At the r²SCAN with half a core hole level, an O atom (neighbours Zn at 1.91 Å (which has 3 O), Zn at 1.96 Å (4 O), Zn at 1.98 Å (4 O), Zn at 2.02 Å (4 O); 2.9 Å from the defect) at an O vacancy (charge +2; the missing O was bonded to 1 In, 1 Ga and 1 Zn; nearest metals In at 2.2 Å, Zn at 2.3 Å, Ga at 2.8 Å, Zn at 3.1 Å and Zn at 3.4 Å) in amorphous InGaZnO_x (In/Ga/Zn molar ratio 1/1/4) (remark: such values missed their lab check; a learned potential made the glass) shows an oxygen K-edge absorption threshold shift ΔE relative to the same atom in the absence of the defect of -0.08 eV and a shift in the center of gravity of the O K-edge absorption relative to the same atom without the defect of -0.11 eV.

According to PBEsol, wurtzite ZnO with 50% Mg on the cation sublattice ((0001)-oriented film at +2% biaxial strain, single Zn$_{24}$Mg$_{24}$O$_{48}$ special quasirandom structure) (remark: not checked against measurements) has a longitudinal acoustic velocity along c (open circuit) of 6.36 km s⁻¹.

At the PBEsol level, the coincidence interface of Cu(111) with O-terminated α-quartz SiO2(0001) (commensurate 4:1 interface supercell, rotated 0°, SiO$_{2}$ strained 2.8%/2.8%) (remark: the same calculation in r2SCAN missed its lab check; an idealized interface; the bare oxygen-rich face may have a lower form; the clean interface may be only metastable) shows a work of adhesion (W$_{adh}$) of 3.44 J m-2 and a work of separation W$_{sep}$ without interfacial atom transfer of 3.95 J m-2.

At the r²SCAN level, a free-standing [010] NW (diameter 0.74 nm) of iridium monosilicide [Pnma, No. 62] (wire stoichiometry Ir$_{5}$Si$_{5}$, 10 atoms in the 1D unit cell) (remark: magnetic here, unlike the bulk, perhaps spuriously) shows an average bond length change upon relaxation from the ideal cut of -2.3 % and a maximum wire width measured from nucleus to nucleus of 6.6 Å.

According to ωB97M-V/SMD//B3LYP-D4 with 12 explicit outer waters, the aqueous half-reaction [CrCl2(H2O)4]⁺ + e⁻ ⇌ [CrCl2(H2O)3] + H2O (remark: the method's mean absolute error on like measurements is 0.19 V) has an E⁰ vs. standard hydrogen electrode of -0.35 V.

According to rev-vdW-DF2, CH$_{3}$CH$_{2}$CH$_{2}$* → CH$_{3}$CH$_{2}$CH* + H* on the Sc/Si-terminated ScSi(010) surface (lattice constants c < a < b) (remark: not checked against measurements; the program warned about an electronic state) has a surface reaction energy ΔE, each adsorbate in its own cell of 0.79 eV.

According to r²SCAN with spin–orbit coupling, LaPdIn$_{2}$ [Cmcm, No. 63] (geometry optimized at the r²SCAN level, axis convention a < c < b) has a (ρ₀λ)_a, constant mean free path of 18.1 ×10⁻¹⁶ Ω m², a product of bulk resistivity and electron mean free path for current along b, with constant mean free path of 17.6 ×10⁻¹⁶ Ω m², a ρ₀λ product along c (constant mean free path approximation) of 18.9 ×10⁻¹⁶ Ω m² and a resistivity times electron mean free path (same λ for all states, from the directional mean of the conductivity) of 18.2 ×10⁻¹⁶ Ω m².

At the ωB97M-V//ωB97X-D3(BJ) level, the SO + OH⁺ product channel in the gas-phase dissociation of SO(OH)⁺ (remark: not checked against measurements) shows a 0 K dissociation energy of 7.15 eV.